compound & symmetry & system & method & result & lab value \\
\hline
silicon(IV) selenide & No. 14 & - & HSE06+D3 & theoretical band gap 3.0 eV & SiSe2 (phase not stated): band gap 2.4 eV \\
Li$_{2}$Ni$_{2}$Mo$_{3}$O$_{12}$ & No. 2 & - & r2SCAN+U & theoretical band gap 3.4 eV & - \\
Sr3GaTe4 & R-3m & - & r²SCAN & net moment 0.0 μB/atom & - \\
SrSnTe$_{2}$ & No. 166 & (10$\bar{1}$7) facet & r2SCAN+rVV10 & surface energy 0.4 J/m2 & - \\
Pr2Tm3Ru2 & C2/c & - & r²SCAN & energy of formation -0.3 eV/atom & - \\
GeSi$_{8}$ & No. 11 & - & r2SCAN+rVV10 & density 2.64 g/cm³; energy above competing phases 39 meV/atom; cohesive energy 4.69 eV/atom & - \\
Hf9W4S & P63/mmc & neutral S vacancy, S-rich & r²SCAN & defect formation energy 4.0 eV & - \\
Cs$_{2}$BeTi$_{3}$O$_{8}$ & No. 4 & - & r²SCAN & net moment 0.0 μB/atom & - \\